SrInAsO (P6₃mc)
functional: DFT (r2SCAN)
5s orbital population per In atom (occupied states): 0.9
occupied In 5s band center relative to the valence band maximum: -5.84 eV
5p orbital population per In atom (occupied states): 1.5
occupied In 5p band center relative to the valence band maximum: -4.07 eV
4s orbital population per As atom (occupied states): 1.6
occupied As 4s band center relative to the valence band maximum: -10.17 eV

Ba8RhAu2In (P2/m)
functional: DFT (r2SCAN)
5s orbital population per In atom (occupied states): 1.8
EF-referenced center of mass of the occupied In 5s partial DOS: -5.07 eV
5p orbital population per In atom (occupied states): 3.2
EF-referenced center of mass of the occupied In 5p partial DOS: -0.83 eV

FrK₄F₅ (C2/m)
functional: DFT (r2SCAN)
3p orbital population per K atom (occupied states): 6.0
occupied K 3p band center relative to the valence band maximum: -10.10 eV
2p orbital population per F atom (occupied states): 5.8
occupied F 2p band center relative to the valence band maximum: -0.51 eV

Pt₂Si (diplatinum silicide) (I4/mmm)
functional: DFT (r2SCAN)
5d orbital population per Pt atom (occupied states): 9.0
EF-referenced center of mass of the occupied Pt 5d partial DOS: -4.43 eV
3p orbital population per Si atom (occupied states): 2.8
EF-referenced center of mass of the occupied Si 3p partial DOS: -5.72 eV

La3Ga4Ge4 (Immm)
functional: DFT (r2SCAN)
4p orbital population per Ga atom (occupied states): 2.0
EF-referenced center of mass of the occupied Ga 4p partial DOS: -3.91 eV
4s orbital population per Ge atom (occupied states): 1.3
EF-referenced center of mass of the occupied Ge 4s partial DOS: -8.89 eV
4p orbital population per Ge atom (occupied states): 2.7
EF-referenced center of mass of the occupied Ge 4p partial DOS: -3.55 eV

Sc₃Zr₃CuTe₂ (P6̄2m)
functional: DFT (r2SCAN)
5s orbital population per Te atom (occupied states): 1.7
EF-referenced center of mass of the occupied Te 5s partial DOS: -12.77 eV
5p orbital population per Te atom (occupied states): 4.5
EF-referenced center of mass of the occupied Te 5p partial DOS: -4.63 eV

LaPdGe (P6̄m2)
functional: DFT (r2SCAN)
5d orbital population per La atom (occupied states): 2.0
EF-referenced center of mass of the occupied La 5d partial DOS: -2.42 eV
4f orbital population per La atom (occupied states): 0.2
EF-referenced center of mass of the occupied La 4f partial DOS: -1.62 eV
4d orbital population per Pd atom (occupied states): 9.2
EF-referenced center of mass of the occupied Pd 4d partial DOS: -3.16 eV

CsHS₃ (P2₁)
functional: r²SCAN+rVV10
5p orbital population per Cs atom (occupied states): 6.0
occupied Cs 5p band center relative to the valence band maximum: -8.04 eV
1s orbital population per H atom (occupied states): 0.6
occupied H 1s band center relative to the valence band maximum: -6.32 eV
3p orbital population per S atom (occupied states): 4.4
occupied S 3p band center relative to the valence band maximum: -3.29 eV

Bi₅O₂S₅ (C2/m)
functional: DFT (r2SCAN)
6s orbital population per Bi atom (occupied states): 1.9
EF-referenced center of mass of the occupied Bi 6s partial DOS: -11.13 eV
6p orbital population per Bi atom (occupied states): 1.8
EF-referenced center of mass of the occupied Bi 6p partial DOS: -4.74 eV
2p orbital population per O atom (occupied states): 4.9
EF-referenced center of mass of the occupied O 2p partial DOS: -4.58 eV

La₈Ga₂Ti₂O₁₉ (Pm)
functional: DFT (r2SCAN)
4p orbital population per Ga atom (occupied states): 0.8
occupied Ga 4p band center relative to the valence band maximum: -2.89 eV
3d orbital population per Ti atom (occupied states): 2.0
occupied Ti 3d band center relative to the valence band maximum: -2.97 eV
2p orbital population per O atom (occupied states): 4.8
occupied O 2p band center relative to the valence band maximum: -1.82 eV

C₁₅H₁₁N₅O (P1̄)
functional: r²SCAN+rVV10
2p orbital population per C atom (occupied states): 2.8
occupied C 2p band center relative to the valence band maximum: -4.83 eV
1s orbital population per H atom (occupied states): 0.7
occupied H 1s band center relative to the valence band maximum: -5.76 eV
2p orbital population per O atom (occupied states): 3.8
occupied O 2p band center relative to the valence band maximum: -5.92 eV

Ca₃La₃Sn₄ (Amm2)
functional: DFT (r2SCAN)
5d orbital population per La atom (occupied states): 2.2
EF-referenced center of mass of the occupied La 5d partial DOS: -1.46 eV
4f orbital population per La atom (occupied states): 0.1
EF-referenced center of mass of the occupied La 4f partial DOS: -1.06 eV
5s orbital population per Sn atom (occupied states): 1.5
EF-referenced center of mass of the occupied Sn 5s partial DOS: -7.09 eV

C6H4F8N2P4 (P-1)
functional: r²SCAN+rVV10
2p orbital population per N atom (occupied states): 4.0
occupied N 2p band center relative to the valence band maximum: -5.06 eV
2p orbital population per F atom (occupied states): 5.5
occupied F 2p band center relative to the valence band maximum: -5.62 eV

Y2MgZn3Ga4 (P-4m2)
functional: DFT (r2SCAN)
4d orbital population per Y atom (occupied states): 2.2
EF-referenced center of mass of the occupied Y 4d partial DOS: -2.26 eV
3d orbital population per Zn atom (occupied states): 9.9
EF-referenced center of mass of the occupied Zn 3d partial DOS: -7.72 eV
4s orbital population per Ga atom (occupied states): 1.3
EF-referenced center of mass of the occupied Ga 4s partial DOS: -6.70 eV

Y₂AlGe₃ (Pnma)
functional: DFT (r2SCAN)
4p orbital population per Ge atom (occupied states): 2.9
EF-referenced center of mass of the occupied Ge 4p partial DOS: -3.16 eV

NaMgGa(SO₄)₃ (R3c)
functional: DFT (r2SCAN)
4s orbital population per Ga atom (occupied states): 0.5
occupied Ga 4s band center relative to the valence band maximum: -8.84 eV
4p orbital population per Ga atom (occupied states): 0.9
occupied Ga 4p band center relative to the valence band maximum: -6.86 eV
3p orbital population per S atom (occupied states): 1.2
occupied S 3p band center relative to the valence band maximum: -6.39 eV